{"formula": "ScBa2TaO6", "sg": "Amm2", "case": "cell parameters taken from ScPb2TaO6", "xc": "DFT-r2SCAN", "⟨dNN⟩ [angstrom]": 2.139, "mean Ba-site bond distance (CN = 3) [angstrom]": 2.778}
{"formula": "SiTi", "sg": "I-4m2", "case": "on the lattice of SiSn", "xc": "DFT-PBE", "⟨dNN⟩ [angstrom]": 2.782, "mean Ti-site bond distance (CN = 6) [angstrom]": 2.874}
{"formula": "TiO2(B)", "sg": "C2/m", "case": "+1.6% biaxial strain in the (001) plane, other dimensions held", "xc": "DFT-PBE", "⟨dNN⟩ [angstrom]": 1.879, "minimum distance from O to its nearest neighbors [angstrom]": 1.780, "longest O bond length in the first coordination shell [angstrom]": 2.169}
{"formula": "PbSiGe2", "sg": "P-4m2", "case": "cell parameters taken from SnSiGe2", "xc": "DFT-PBEsol", "⟨dNN⟩ [angstrom]": 2.468, "mean Pb-site bond distance (CN = 4) [angstrom]": 2.638}